DFT results

Q: What does r2SCAN+rVV10 give for a supported Fe_6 cluster on bare GaAs(110) (adsorbed without reacting with the surface) (remark: this method missed its lab check; a larger cell may hold a lower, longer shape; rests on an intact structure that is metastable against reacting with the surface; the flat form may be barely stable, or a saddle; its magnetic state differs between methods; the flat form isn't level)?
A: The energy of the heaped or upright form relative to the flat-lying form is -1.23 eV.

Task: estimate the HSE06+D3(BJ)//r2SCAN+rVV10 result for the Bi_2 cluster on a 1T-SnS2 monolayer (adsorbed without reacting with the surface) (remark: the same calculation in r2SCAN+rVV10 missed its lab check).
Answer: energy of the heaped or upright form relative to the flat-lying form 0.20 eV

Q: What does r2SCAN+rVV10 give for a 6-atom Mg cluster on bare TiC(100) (unreacted with the surface) (remark: this method missed its lab check; a larger cell may hold a lower, longer shape)?
A: The energy of the heaped or upright form relative to the flat-lying form is 0.74 eV.

Q: What does r2SCAN+rVV10 give for the In_6 cluster on a 1T-PtSe2 monolayer (adsorbed without reacting with the surface) (remark: this method missed its lab check)?
A: The energy of the heaped or upright form relative to the flat-lying form is 0.44 eV.

Task: estimate the r2SCAN+rVV10 result for a 3-atom In cluster on Si(111), with one CH3 on each top Si atom (unreacted with the surface) (remark: this method missed its lab check).
Answer: energy of the heaped or upright form relative to the flat-lying form 0.04 eV

Task: estimate the GGA-PBEsol result for a 5-atom Re cluster on a free monolayer of MoS2, with one top S in 16 missing (unreacted with the surface) (remark: the same calculation in r2SCAN+rVV10 missed its lab check; rests on an intact structure that is metastable against reacting with the surface; the flat form isn't level).
Answer: energy of the heaped or upright form relative to the flat-lying form -2.21 eV

Q: What does r2SCAN+rVV10 give for a 6-atom Co cluster on α-cristobalite SiO2(101) with 4.9 NH2 per nm² (unreacted with the surface) (remark: this method missed its lab check; may include a change of the surface itself; the surface is metastable, as it has a lower form; the flat form isn't level)?
A: The energy of the heaped or upright form relative to the flat-lying form is -1.73 eV.

Q: What does rev-vdW-DF2 give for a 6-atom Sb cluster on hydroxylated α-Al2O3(0001), with 15.3 bridging OH per nm² (unreacted with the surface) (remark: the same calculation in r2SCAN+rVV10 missed its lab check; the flat form isn't level)?
A: The energy of the heaped or upright form relative to the flat-lying form is -1.53 eV.

Q: What does GGA-PBEsol give for Au_3 on F-terminated TiN(111), F filling every site of the next N layer (adsorbed without reacting with the surface) (remark: the same calculation in r2SCAN+rVV10 missed its lab check; rests on an intact structure that is metastable against reacting with the surface; an idealized termination)?
A: The energy of the heaped or upright form relative to the flat-lying form is 0.18 eV.

Q: What does rev-vdW-DF2 give for a 6-atom niobium cluster supported on β-Si3N4(10-10) bearing 4.5 NH2 and 4.5 NH per square nanometre (adsorbed without reacting with the surface) (remark: the same calculation in r2SCAN+rVV10 missed its lab check; may include a change of the surface itself; rests on an intact structure that is metastable against reacting with the surface; the flat form isn't level)?
A: The energy of the heaped or upright form relative to the flat-lying form is -1.94 eV.

Task: estimate the HSE06+D3(BJ)//r2SCAN+rVV10 result for a 2-atom Pt cluster on bare rutile TiO2(110) (unreacted with the surface) (remark: the same calculation in r2SCAN+rVV10 missed its lab check; the heaped form may be barely stable, or a saddle; depends on the slab's thickness).
Answer: energy of the heaped or upright form relative to the flat-lying form 1.28 eV